First-principles data

| crystal | symmetry | case | theory | remark | result |
|---|---|---|---|---|---|
| α-Al2O3 | R-3c, rhombohedral | pair made of hafnium replacing aluminum and carbon replacing aluminum (Hf_Al–C_Al), charge +2, atom: Hf with 6 O at 2.02 to 2.06 Å, part of the defect | r2SCAN | - | ground-state partial charge on hafnium from Bader analysis 2.62 e |
| bare Cu2O (111) substrate | - | Hf atom (bonded to 3 N and 5 C, and to O of the surface) of intact adsorbed HfCp(NMe2)3, θ = 0.81 nm⁻² | r²SCAN on r²SCAN+rVV10 geometries | another termination may be more stable; the surface is metastable, as it has a lower form; partly dissociated, with a bond stretched by over 18% | Bader effective charge of hafnium in the ground state 2.34 e |
| hydroxylated m-HfO2(-111) with 2.3 terminal OH, 2.3 bridging OH and 2.3 H2O per nm² | - | surface Hf atom (bonded to 7 O, and to O of the adsorbate; 2.3 Å below the adsorbate-free surface's top heavy atom) beside adsorbed atomic O, θ = 0.76 nm⁻² | r²SCAN on r²SCAN+rVV10 geometries | - | Bader effective charge of hafnium in the ground state 2.65 e; Hf Bader charge (core-hole state, incl. hole charge) 2.79 e |
| TaN(001)–amorphous HfO2–TaN(001) junction with O added at an areal density of 4.8 nm⁻² | - | Hf atom (bonded to 5 O at 2.01 to 2.07 Å; bonded to the added O; 2.8 Å into the amorphous HfO2 from the electrode's outer plane) at O on N's site (0.9 Å outside the electrode's outer plane) in a stack | r2SCAN | one small model of the interface; the stack has a lower, rebuilt form | Bader atomic charge Q_B(Hf) in the electronic ground state 2.70 e; electron accumulation on the atom upon its core ionization, counted over bands within approx. 1 eV of the Fermi level 0.39 |
| β-Si3N4 | - | pair made of a silicon-on-nitrogen antisite and hafnium replacing silicon (Si_N–Hf_Si), charge +3, on the N site with 3 Si at 1.73 to 1.74 Å, atom: Hf with 6 N at 2.48 to 2.64 Å and 4 Si at 2.56 to 2.95 Å, part of the defect | r2SCAN | the vacancy's electrons may be shared out unevenly | ground-state partial charge on hafnium from Bader analysis 1.76 e |
| monoclinic HfO2(010) between molybdenum(110) electrodes | - | Hf atom (bonded to 6 O at 2.10 to 2.29 Å and 1 N at 2.20 Å; bonded to the added N; 2.9 Å into the monoclinic HfO2(010) from the electrode's outer plane) at N on O's site (1.4 Å outside the electrode's outer plane) in a stack | r2SCAN | one small model of the interface | Bader atomic charge Q_B(Hf) in the electronic ground state 2.62 e; electron accumulation on the atom upon its core ionization, counted over bands within approx. 1 eV of the Fermi level 0.38 |
| clean (001)-oriented C54 TiSi2 surface | - | Hf atom (in C6H18HfN3; bonded to 3 N, and to 2 Si of the surface) of reacted HfCp(NMe2)3 (split into C6H18HfN3 (on Si and Ti) and C5H5 (on Ti)), θ = 0.64 nm⁻² | r²SCAN on r²SCAN+rVV10 geometries | the thin slab distorts; the surface is metastable, as it has a lower form; other products may be lower | Bader effective charge of hafnium in the ground state 1.98 e; Hf Bader charge (core-hole state, incl. hole charge) 1.54 e; ΔN_Bader of the adsorbate (core-hole state minus ground state, overestimates charge transfer) 1.27 |